gas-phase reaction e + SnCl3(NSi2H6) → NSi2H6⁺ + SnCl3⁻ + e (ion-pair formation, rearranged cation) | CCSD(T)//ωB97X-D3(BJ) (remark: not checked against measurements) | reaction threshold energy from thermochemistry at 0 K 5.13 eV
gas-phase dissociative electron attachment e⁻ + WCl5(OSiMe3) → WCl5 + OSiMe3⁻ | PBE0-D3(BJ)//ωB97X-D3(BJ) (remark: not checked against measurements) | reaction threshold energy from thermochemistry at 0 K 0.77 eV
gas-phase ion-pair formation e⁻ + CoCp(CO)(NMe3) → CoCp(NMe3)⁻ (as loosely held pieces) + CO⁺ + e⁻ | B2GP-PLYP-D3(BJ)//ωB97X-D3(BJ) (remark: not checked against measurements; a ground state's spin is unsure; spin-contaminated) | reaction threshold energy from thermochemistry at 0 K 15.21 eV
the gas-phase ion-pair formation e⁻ + SnCl4(PH3) → SnCl3(PH3)⁺ + Cl⁻ + e⁻ | CCSD(T)//ωB97X-D3(BJ) (remark: not checked against measurements) | reaction threshold energy from thermochemistry at 0 K 6.84 eV
gas-phase dissociative ionization e⁻ + LaCl2(NEtMe) → LaCl(NEtMe)⁺ + Cl + 2 e⁻ | CCSD(T)//ωB97X-D3(BJ) (remark: not checked against measurements) | reaction threshold energy from thermochemistry at 0 K 10.44 eV
gas-phase dissociative electron attachment e⁻ + P(NHMe)3 → P(NHMe)2⁻ + NHMe | B2GP-PLYP-D3(BJ)//ωB97X-D3(BJ) (remark: not checked against measurements) | reaction threshold energy from thermochemistry at 0 K 2.77 eV
gas-phase dissociative ionization e⁻ + ScCp2(SiH3) → ScCp(SiH3) + Cp⁺ + 2 e⁻ | r2SCAN-D4//ωB97X-D3(BJ) (remark: not checked against measurements) | reaction threshold energy from thermochemistry at 0 K 12.60 eV
gas-phase dissociative electron attachment e⁻ + CoCp(NH3) → Co(NH3)⁻ (as loosely held pieces) + Cp | CCSD(T)//ωB97X-D3(BJ) (remark: not checked against measurements; some of this molecule's thresholds have a large triples correction) | reaction threshold energy from thermochemistry at 0 K 3.61 eV
gas-phase dissociative electron attachment e⁻ + TaCl4(Me-amd) → TaCl3(Me-amd)⁻ + Cl, Me-amd: N,N'-dimethylacetamidinato | PBE0-D3(BJ)//ωB97X-D3(BJ) (remark: not checked against measurements; a ground state's spin is unsure) | reaction threshold energy from thermochemistry at 0 K 2.88 eV
gas-phase dissociative electron attachment e⁻ + BCl3(NMe3) → BCl2(NMe3)⁻ (as loosely held pieces) + Cl | CCSD(T)//ωB97X-D3(BJ) (remark: not checked against measurements) | reaction threshold energy from thermochemistry at 0 K 4.82 eV
gas-phase dissociative ionization e⁻ + GaMe2(tBu) → GaMe2⁺ + tBu + 2 e⁻ | CCSD(T)//ωB97X-D3(BJ) (remark: not checked against measurements) | reaction threshold energy from thermochemistry at 0 K 8.81 eV
gas-phase dissociative electron attachment e⁻ + Y(NMe2)2(OH) → Y(NMe2)(OH)⁻ + NMe2 | r2SCAN-D4//ωB97X-D3(BJ) (remark: not checked against measurements) | reaction threshold energy from thermochemistry at 0 K 2.66 eV
gas-phase dissociative electron attachment e⁻ + MgPhCl → MgCl + Ph⁻ | r2SCAN-D4//ωB97X-D3(BJ) (remark: not checked against measurements) | reaction threshold energy from thermochemistry at 0 K 1.91 eV
gas-phase dissociative ionization e⁻ + PH2(hmds) → PH(hmds) + H⁺ + 2 e⁻, hmds: bis(trimethylsilyl)amido | r2SCAN-D4//ωB97X-D3(BJ) (remark: not checked against measurements) | reaction threshold energy from thermochemistry at 0 K 16.62 eV
the gas-phase dissociative ionization e⁻ + InCl2(iPr-amd) → InCl2 + iPr-amd⁺ (rearranged) + 2 e⁻, iPr-amd: N,N'-diisopropylacetamidinato | r2SCAN-D4//ωB97X-D3(BJ) (remark: not checked against measurements) | reaction threshold energy from thermochemistry at 0 K 9.11 eV
the gas-phase dissociative electron attachment e⁻ + ZrPh(OMe)3 → Zr(OMe)3⁻ + Ph | B2GP-PLYP-D3(BJ)//ωB97X-D3(BJ) (remark: not checked against measurements) | reaction threshold energy from thermochemistry at 0 K 3.33 eV
gas-phase dissociative ionization e⁻ + GaH(NMe2)2 → GaH(NMe2) + NMe2⁺ (rearranged) + 2 e⁻ | PBE0-D3(BJ)//ωB97X-D3(BJ) (remark: not checked against measurements) | reaction threshold energy from thermochemistry at 0 K 8.93 eV
gas-phase ion-pair formation e⁻ + MoCl4(NMe2) → MoCl4⁻ + NMe2⁺ (rearranged) + e⁻ | r2SCAN-D4//ωB97X-D3(BJ) (remark: not checked against measurements) | reaction threshold energy from thermochemistry at 0 K 5.27 eV
gas-phase ion-pair formation e⁻ + Y(iPr)Cl2 → Y(iPr)Cl⁺ + Cl⁻ + e⁻ | r2SCAN-D4//ωB97X-D3(BJ) (remark: not checked against measurements) | reaction threshold energy from thermochemistry at 0 K 7.37 eV
gas-phase dissociative electron attachment e⁻ + GaMe3(SMe2) → GaMe3⁻ + Me2S | CCSD(T)//ωB97X-D3(BJ) (remark: not checked against measurements) | reaction threshold energy from thermochemistry at 0 K 0.69 eV
gas-phase dissociative ionization e⁻ + NbCl4(NHtBu) → NbCl3(NHtBu) + Cl⁺ + 2 e⁻ | PBE0-D3(BJ)//ωB97X-D3(BJ) (remark: not checked against measurements) | reaction threshold energy from thermochemistry at 0 K 15.91 eV
the gas-phase dissociative electron attachment e⁻ + RhCp(CO)(NCMe) → Rh(CO)(NCMe)⁻ (rearranged) + Cp, NCMe: acetonitrile | ωB97M-V//ωB97X-D3(BJ) (remark: not checked against measurements) | reaction threshold energy from thermochemistry at 0 K 1.53 eV
N2⁺ + Cr(CO)4 + 2e⁻ fragmentation channel of gas-phase Cr(CO)4(N2) under electron impact | B2GP-PLYP-D3(BJ)//ωB97X-D3(BJ) (remark: this method's mean absolute error is over its lab check's limit) | reaction threshold energy from thermochemistry at 0 K 16.61 eV
gas-phase ion-pair formation e⁻ + Y(iPr-fmd)3 → Y(iPr-fmd)2⁺ + iPr-fmd⁻ + e⁻, iPr-fmd: N,N'-diisopropylformamidinato | B2GP-PLYP-D3(BJ)//ωB97X-D3(BJ) (remark: not checked against measurements) | reaction threshold energy from thermochemistry at 0 K 7.39 eV
the gas-phase dissociative ionization e⁻ + Ti(C5Me5)H3 → Ti(C5Me5)H2 + H⁺ + 2 e⁻ | r2SCAN-D4//ωB97X-D3(BJ) (remark: not checked against measurements) | reaction threshold energy from thermochemistry at 0 K 16.17 eV
gas-phase dissociative ionization e⁻ + NbCl5(SMe2) → NbCl4(SMe2) + Cl⁺ + 2 e⁻ | r2SCAN-D4//ωB97X-D3(BJ) (remark: not checked against measurements) | reaction threshold energy from thermochemistry at 0 K 16.11 eV
the gas-phase dissociative electron attachment e⁻ + Y(NH2)(OEt)2 → Y(NH2)(OEt)⁻ + OEt | ωB97M-V//ωB97X-D3(BJ) (remark: not checked against measurements; a structure keeps a stray imaginary mode) | reaction threshold energy from thermochemistry at 0 K 4.05 eV
the gas-phase dissociative ionization e⁻ + SeH(NEt2) → SeH + NEt2⁺ (rearranged) + 2 e⁻ | PBE0-D3(BJ)//ωB97X-D3(BJ) (remark: not checked against measurements) | reaction threshold energy from thermochemistry at 0 K 7.10 eV
electron-impact ion-pair formation from the gas-phase WOCl4–pyridine adduct, giving WOCl4⁻ and the pyridine radical cation with the electron scattered, py: pyridine | PBE0-D3(BJ)//ωB97X-D3(BJ) (remark: not checked against measurements) | reaction threshold energy from thermochemistry at 0 K 6.38 eV
the gas-phase ion-pair formation e⁻ + HfF4(OH2) → HfF3(OH2)⁺ + F⁻ + e⁻ | CCSD(T)//ωB97X-D3(BJ) (remark: not checked against measurements) | reaction threshold energy from thermochemistry at 0 K 9.84 eV
gas-phase dissociative electron attachment e⁻ + AlMe3(PMe3) → AlMe2(PMe3) + CH3⁻ | CCSD(T)//ωB97X-D3(BJ) (remark: not checked against measurements) | reaction threshold energy from thermochemistry at 0 K 3.50 eV
dissociative electron capture by gaseous MgH(NiPr2) to give Mg(NiPr2) + H⁻ | PBE0-D3(BJ)//ωB97X-D3(BJ) (remark: not checked against measurements) | reaction threshold energy from thermochemistry at 0 K 2.26 eV